Computed values

We ran r2SCAN+rVV10 on the ligand transfer F* + Zn(C2H5)2 → C2H5* + ZnF(C2H5), which hands C2H5 to a top Hf atom (originally bonded to 5 F and 1 O) on amorphous HfO2 surface with an F coverage of 6.7 nm⁻² (surface unit cell of 1.19 nm²) (remark: one patch of a glass that a learned potential made; the surface is metastable, as it has a lower form) and found that its Bader charge of the reacting Hf at the TS is 2.73 e, its Bader charge of the reacting F at the TS is -0.75 e, its Bader charge of the reacting Zn at the TS is 1.06 e and its Bader charge of the reacting C at the TS is -0.47 e.